Simulation summary

1. ε-titanium monoxide(10-11) surface, O-terminated, with Ti beneath: DFT (r2SCAN) work function 3.46 eV; vs experiment: TiO (phase not stated): work function = 4.7 eV (photoemission spectroscopy)
2. cubic NbSrO₃(100) surface, terminated by half a layer of SrO, with NbO₂ beneath: DFT (r2SCAN) work function 2.50 eV
3. CoRu7 [P-6m2], (0001) surface, ending in 4 Ru over CoRu3: DFT (r2SCAN) work function 5.00 eV
4. GdNiP [P63/mmc], (0001) surface, ending in half a plane of Gd over NiP, pattern: 2 of 2 that end so: DFT (r2SCAN) work function 2.87 eV
5. Rh₃Te₄(001) surface [C2/m], Te-terminated, with Rh beneath: DFT (r2SCAN) work function 5.14 eV
6. BaNb5O8 [P4/m], (100) surface, ending in half a plane of Ba over O: DFT (r2SCAN) work function 2.21 eV
7. Zn₅RuSc₆(001) surface [Cmmm], terminated by 3 Zn, with 3 Sc beneath: DFT (r2SCAN) work function 4.18 eV
8. Nb3VSn2C2 [P3m1], (0001) surface, ending in Nb over C and V: DFT (r2SCAN) work function 4.80 eV
9. Al₂FeZr₆(10-10) surface [P-62m], Zr-terminated, with Al beneath: DFT (r2SCAN) work function 3.87 eV
10. Ti8N5 [P-4m2], (101) surface, ending in Ti2N over Ti2N2: DFT (r2SCAN) work function 2.92 eV
11. Au₂MgScSi₂(0001) surface [P-6m2], terminated by half a layer of Mg, with Au beneath: DFT (r2SCAN) work function 3.40 eV
12. CuLa₂SbS₆(001) surface [P2₁/c], terminated by half a layer of S, with La₂S₂ beneath: DFT (r2SCAN) work function 4.16 eV
13. PtRh₃Y₂(01-12) surface [R-3m], terminated by 2 Rh, with Y beneath: DFT (r2SCAN) work function 4.28 eV
14. Gd5In3O [I4/mcm], (101) surface, ending in half a plane of In over 3 Gd: DFT (r2SCAN) work function 3.27 eV
15. Al₅Ga₄(110) surface [Cmmm], Ga-terminated, with Al beneath: DFT (r2SCAN) work function 4.13 eV
16. Cu2ZnSnTe3Se [Cm], (110) surface, ending in half a plane of Te over Cu: r2SCAN+rVV10 work function 5.17 eV